DFT results

compound; symmetry; system; measured; theory; magnetic moment per atom [μB per atom]
L12 AlNi3; -; -; saturation moment per atom = 0.0575 μB (L12); DFT (LDA); 0.12
Pt-Ni-Co compound Pt5Ni4Co; P4/mmm, no. 123; applied [110]–[001] shear of +3.6%; -; DFT-r2SCAN; 0.73
iron platinum silicide (FePt7Si2); I4/mmm, no. 139; -; -; DFT-PBEsol; 0.42
barium strontium iron oxide (Ba2SrFeO6); I4/m, no. 87; -; -; OFR2; 0.40